{"formula": "rutile TiO2", "sg": "P42/mnm", "case": "Ni on Ti's site, charge -1, spin 1/2, about C2h symmetry, nucleus: Ni with 6 O at 1.91 to 2.05 Å, part of the defect and with the most spin", "xc": "DD-PBE0 on HSE06 geometries", "remark": "not checked against measurements", "NQCC of ⁶¹Ni [MHz]": -34.3}
{"formula": "diamond cubic Si", "sg": "Fd-3m", "case": "Zn on Si's site next to interstitial Ni, charge 0, spin 1, about C3v symmetry, nucleus: Ni with 1 Zn at 2.30 Å and 6 Si at 2.48 to 2.59 Å, part of the defect and with the most spin", "xc": "r2SCAN on HSE06 geometries", "remark": "not checked against measurements; the ground state is unsure", "NQCC of ⁶¹Ni [MHz]": 10.7}
{"formula": "zinc-blende SiGe", "sg": "F-43m", "case": "Ni on Si's site, an ordered alloy, charge -2, spin 1, about C3v symmetry, nucleus: Ni with 4 Ge at 2.33 Å, part of the defect and with the most spin", "xc": "DD-PBE0 on HSE06 geometries", "remark": "not checked against measurements", "NQCC of ⁶¹Ni [MHz]": -35.9}